4H-SiC, Ti<sub>Si</sub>–V<sub>Si</sub> pair, Si(h) and Si(k) sites, total magnetization 2 μ_B (q = -2) and 1 μ_B (q = -3) by HSE06 -> offset ΔQ of the potential energy curve minima for charge states -2 and -3 1.05 amu^½ Å, maximum ionic displacement between the -2 and -3 charge states 0.08 Å
single Na adatom on clean GaN(10-10) by HSE06+D3(BJ)//r2SCAN+rVV10 (remark: the same calculation in r2SCAN+rVV10 missed its lab check on metal adatoms) -> E<sub>ads</sub> (vs. isolated atom, negative = bound) -1.669 eV
a free-standing (101) film of 2 cation layers cut from tetragonal (P42/nmc) HfO2, indexed on a 3.6 × 3.6 × 5.2 Å cell, with 4 × (O replaced by 2 F) on each face per 45 Å² cell by r2SCAN+rVV10 (remark: not checked against measurements; the film left that phase as it relaxed, and what it became depends on the search) -> mean F–cation bond length, F with CN = 3 (cations), inside the film 2.26 Å, film-interior average Bader charge of fluorine bonded to 3 cations -0.79 e
reaction Al(N(CH3)2)(acac)* → Al(N(CH3)2)* + acac* on Al/Cu-terminated η2-CuAl(001) (axes b < c < a), acac: acetylacetonate by rev-vdW-DF2 (remark: this method puts whole depositions too far uphill) -> ΔE<sub>r</sub> (each adsorbed species calculated separately) 0.80 eV
O-vacancy–F complex near the interface of non-crystalline Al<sub>2</sub>O<sub>3</sub> on SnO(001), distance from interface 1 into the amorphous Al<sub>2</sub>O<sub>3</sub>: 1.1 Å by HSE06+D3(BJ) (remark: one site in one model; this method missed its lab check) -> isotropic 27Al hyperfine splitting constant of the atom bearing the most spin density, in the 0 charge state 1180.6 MHz
SiH3 adsorbed on Si-terminated tetragonal MoSi2(112) precovered with 2.4 (CH3)3CN per nm², 1.65 nm² cell by rev-vdW-DF2 (remark: this method missed its lab check on clean surfaces; the clean surface's cell may differ in width) -> change in adsorption energy relative to the clean surface (positive = weaker binding) 0.33 eV
reaction Ru(CH2CHCHCH2)(PhEt)* → Ru(CH2CHCHCH)(PhEt)* + H* on Ru(10-11), PhEt: ethylbenzene by rev-vdW-DF2 (remark: this method missed its lab check) -> E<sub>a</sub>,app (from the gas-phase reactant) -4.70 eV
cleavage of chlorine from surface-bound Al(CH<sub>2</sub>CHCH<sub>2</sub>)Cl<sub>2</sub>, with Al(CH<sub>2</sub>CHCH<sub>2</sub>)Cl and Cl both staying adsorbed, on NiAl(100) terminated by aluminum by r2SCAN+rVV10//rev-vdW-DF2 (remark: the same calculation in rev-vdW-DF2 missed its lab check) -> activation energy from the adsorbed reactant 0.21 eV, E<sub>a</sub>,app (from the gas-phase reactant) -3.39 eV
the reaction NH3* → NH2* + H* on Ir(111) precovered with 2.5 Me-amd per nm², 1.61 nm² cell, Me-amd: N,N'-dimethylacetamidinate by harmonic transition-state theory on r2SCAN+rVV10//rev-vdW-DF2 (remark: the same calculation in rev-vdW-DF2 missed its lab check on clean surfaces' barriers; any barrier to entering the layer is left out) -> log10(s<sub>r</sub>) at 300 °C, with s<sub>r</sub> the reactive sticking coefficient without blocking by the layer -3.8
HfZrO4 [Pc], F on O's site next to N on O's site, polar orthorhombic phase, Hf and Zr in alternate (001) planes, charge +1, spin 1/2, on the O site with 1 Hf and 2 Zr at a mean 2.11 Å and the O site with 2 Hf and 1 Zr at a mean 2.11 Å, about C1 symmetry, nucleus: Hf with 1 N at 2.11 Å and 6 O at 2.12 to 2.23 Å, 2.11 Å from the atom with the most spin by r2SCAN on HSE06 geometries (remark: this charge is never the stable one) -> Voronoi atomic spin population ρ -0.005 electrons
vanadium silicide (VSi<sub>2</sub>) [P6<sub>2</sub>22], V_Si–N complex, N coordinated by 1 Si and 3 V, vacancy formation energy included, N from NH<sub>3</sub> releasing H<sub>2</sub>, removed Si referenced to elemental Si by RPBE on rescaled r2SCAN geometries (remark: not checked against measurements) -> E<sub>sol</sub> (no ZPE) 3.65 eV, dissolution energy with r2SCAN zero-point correction 3.23 eV
amorphous In-Zn oxide (In:Zn = 1:5), O atom (neighbours Zn at 2.07 Å (which has 3 O), Zn at 2.11 Å (5 O), Zn at 2.11 Å (4 O), Zn at 2.14 Å (4 O), In at 2.24 Å (6 O); 2.58 Å from the defect) at an O vacancy (charge 0; the missing O was bonded to 4 Zn; nearest metals Zn at 1.7 Å, Zn at 1.7 Å, Zn at 1.8 Å, Zn at 2.4 Å and Zn at 3.2 Å), 1 eV broadening, energy scale calibrated to ZnO's measured peak by LAK with a full core hole on r2SCAN geometries (remark: not checked against measurements; a learned potential made the glass) -> X-ray absorption cross-section σ at O K-edge peak 1 of 2 1.10 Mb, peak absorption cross section at the oxygen K edge (2nd peak out of 2) 0.82 Mb
hydroxylated rutile SnO2(110), with 4.7 terminal OH and 4.7 bridging OH per nm², reaction O-InEt2* + H2O → O-InEt(OH)* + C2H6 (co-reactant's ligand exchange; following O-H* + InEt3 → O-InEt2* + C2H6; the grafted In is bonded to one O and one OH of the surface), 1.29 nm² cell by r2SCAN+rVV10 (remark: not checked against measurements; sensitive to the slab's thickness) -> adsorption energy before reaction (negative if bound) -0.79 eV, energy of reaction between isolated reactants and isolated products -1.09 eV, ΔE<sub>rxn</sub> from the separated reactants to the adsorbed products, prior to desorption -1.39 eV, desorption energy of the gas-phase product 0.29 eV
hydroxylated α-Al<sub>2</sub>O<sub>3</sub>(0001) surface with 15.3 bridging OH groups per nm², band of the antisymmetric C-H stretch of CH3 bonded to Si (the lower in wavenumber of 2 such; 2 modes per cell) at the reacting site after the step O-H* + O-SiMe2(NMe2)* → (O)2SiMe2* + HNMe2 (earlier: SiMe2(NMe2)2 binds at O-H and loses NMe2 as HNMe2), simulation cell of 1.4 nm² by PBEsol (remark: not checked against measurements; the product may have lower forms; rough, from few k-points) -> sum of the two in-plane components of the infrared intensity per cell 30 km/mol
amorphous SiO<sub>2</sub> surface with Si-CH<sub>3</sub> species at an areal density of 4.1 nm⁻², F atom (bonded to Si of the surface) of adsorbed atomic F, adsorbate coverage of 0.69 per nm² by r2SCAN+rVV10 (remark: one small patch, and a learned potential made the glass; at best metastable, as a reacted form is lower) -> F(adsorbate)-Si(surface) bond distance 1.60 Å, height z (z = 0 at the top heavy atom of the adsorbate-free surface) -2.3 Å
amorphous Ga2O3, O vacancy holding one H (charge 0; as H on metal; the missing O was bonded to 3 Ga; nearest metals Ga at 2.0 Å, Ga at 2.1 Å, Ga at 2.1 Å, Ga at 3.0 Å and Ga at 3.2 Å) by r2SCAN (remark: not checked against measurements; a learned potential made the glass; this form is never the stable one in HSE06) -> standard deviation σ of the entire In, Ga and H hyperfine pattern in ESR 140.8 mT, standard deviation σ of the entire In, Ga and H hyperfine pattern in ESR after removing the nucleus with the largest contribution 4.5 mT, effective fraction of the ~180-atom cell over which the spin is delocalised (participation ratio) 0.023
Ga-site vacancy close to the interface of Si<sub>3</sub>N<sub>4</sub> on the polar Al<sub>0.25</sub>Ga<sub>0.75</sub>N faces, 3.9-Å depth in Al<sub>0.25</sub>Ga<sub>0.75</sub>N relative to interface 2, (000-1) (N-polar) Al<sub>0.25</sub>Ga<sub>0.75</sub>N face adjoining Si<sub>3</sub>N<sub>4</sub>, bonded to 4 N atoms by HSE06 (remark: one site in one model; this method missed its lab check) -> position of the vertical +1 → 0 level above the top of the valence band of Al<sub>0.25</sub>Ga<sub>0.75</sub>N 1.68 eV, lattice relaxation energy following the vertical +1 → 0 transition 0.56 eV, position of the vertical 0 → +1 level above the top of the valence band of Al<sub>0.25</sub>Ga<sub>0.75</sub>N 0.58 eV, lattice relaxation energy following the vertical 0 → +1 transition 0.54 eV, total mass-weighted displacement, +1/0 2.0 amu^½ Å
tetragonal (P42/nmc) HfO2 with Eu on 18.8% of the cation sites and compensating vacancies on 4.69% of the O sites, stress-free, one quasi-random Hf26Eu6O61 cell by r2SCAN+rVV10 (remark: the tetragonal cell is distorted, and is tetragonal only on average; nearer to cubic than to tetragonal) -> mean Bader net atomic charge on europium 2.23 e, mean Bader net atomic charge on hafnium 2.72 e, mean Bader net atomic charge on oxygen -1.38 e
O-site N with added H close to the a-Al<sub>2</sub>O<sub>3</sub>/a-InGa<sub>3</sub>Zn<sub>2</sub>O<sub>8</sub> interface, distance from interface 1 into the amorphous InGa<sub>3</sub>Zn<sub>2</sub>O<sub>8</sub>: 2.5 Å by HSE06 (remark: one site in one model; includes a wider rearrangement of the stack; an unsure charge correction; the passivant doesn't stay bonded at the defect; not checked against measurements) -> hydrogen binding energy with respect to interstitial H 5.5 Å into amorphous InGa<sub>3</sub>Zn<sub>2</sub>O<sub>8</sub> (positive = bound), Fermi level at the valence-band maximum of amorphous InGa<sub>3</sub>Zn<sub>2</sub>O<sub>8</sub> -0.01 eV, binding energy (positive if bound) relative to interstitial H 5.5 Å into the amorphous InGa<sub>3</sub>Zn<sub>2</sub>O<sub>8</sub>, Fermi level at mid-gap of amorphous InGa<sub>3</sub>Zn<sub>2</sub>O<sub>8</sub> -0.01 eV
titanium silicide (TiSi) [Pnma], vacancy-mediated Pt diffusion, replacing titanium, paired with a titanium vacancy, with b < c < a by RPBE on r2SCAN geometries (remark: the same calculation in r2SCAN missed its lab check) -> extrinsic diffusion activation energy (fixed vacancy concentration) 2.57 eV
reaction MoH2Cp2(g) + 14 H2(g) → Mo(s) + 10 CH4(g) by ωB97M(2) with measured sublimation enthalpies (remark: the same calculation in ωB97M-V missed its lab check) -> reaction enthalpy at 298 K -10.75 eV
ZnS [F-43m], Ca on Zn's site at the intrinsic stacking fault on (111), charge 0 by r2SCAN (remark: not checked against measurements) -> segregation energy at the site closest to the fault plane (negative = bound) -0.094 eV, Δγ per 1% of sites (dilute random solution estimate) -2.0 mJ/m²
H-terminated Si(100)-(2×1) (one H per dimer atom), band of the Hf-O stretch of O bonded to C and Hf (mixed with the O-C stretch of CH3 bonded to O; 2 modes per cell) at the reacting site after the step Si-H* + Hf(OMe)4 → Si-Hf(OMe)3* + MeOH, simulation cell of 1.2 nm² by PBEsol (remark: the product may have lower forms) -> intensity-weighted harmonic frequency ΣI_iω_i/ΣI_i 496 cm⁻¹
interstitial Ni atom in normal-density a-SiO<sub>2</sub> generated by bond switching, electron chemical potential at midgap by r2SCAN+rVV10 on r2SCAN geometries (remark: not checked against measurements; the glass is a bond-switching model) -> thermodynamically stable charge state 1 e